DFT results

At the PBE+U level, orthorhombic CoLi₅Cl₈ [Immm] shows a magnetic moment of 0.14 μB/atom. At the r2SCAN+U level, triclinic Cr₂MnO₆ [P-1] shows a magnetic moment of 0.78 μB/atom. According to GGA-PBE, rhombohedral Fe₂Cs₂O₃Cl₂ [R32] has a magnetic moment of 0.00 μB/atom. At the GGA-PBE level, rhombohedral Os₆HfY₂ [R-3m] shows a magnetic moment of 0.00 μB/atom. At the r2SCAN+rVV10 level, Sn3Ge2Br8 [P3m1] shows a magnetic moment of 0.00 μB/atom. According to r²SCAN, trigonal chromic sulfide (remark: the magnetic order is undecided) has a magnetic moment of 0.30 μB/atom. At the r²SCAN level, rhombohedral Al₁₁Cu₆La₂ [R-3m] shows a magnetic moment of 0.00 μB/atom. At the r2SCAN+rVV10 level, cubic Cd₃Te₂Cl₂ [I2₁3] shows a magnetic moment of 0.00 μB/atom. At the GGA-PBE level, orthorhombic Al₂Sr₃Si₂ [Immm] shows a magnetic moment of 0.00 μB/atom. At the GGA-PBE level, Hf(CN2)2 [C2/c] shows a magnetic moment of 0.00 μB/atom. At the GGA-PBE level, rhombohedral TiAlN₂ [R-3m] shows a magnetic moment of 0.00 μB/atom. At the r2SCAN+U level, orthorhombic dimanganese silicate (Mn₂SiO₄) [Imma] shows a magnetic moment of 0.00 μB/atom. At the r2SCAN+U level, monoclinic Fe₂LiF₆ [P2] shows a magnetic moment of 0.56 μB/atom. At the r²SCAN level, tetragonal ZnPS₃ [I4₁] shows a magnetic moment of 0.00 μB/atom. At the HSE06 level, Ba2Lu2O5 [Cmcm] shows a magnetic moment of 0.00 μB/atom. According to GGA-PBE, hexagonal BeLiSb [P6₃mc] has a magnetic moment of 0.00 μB/atom.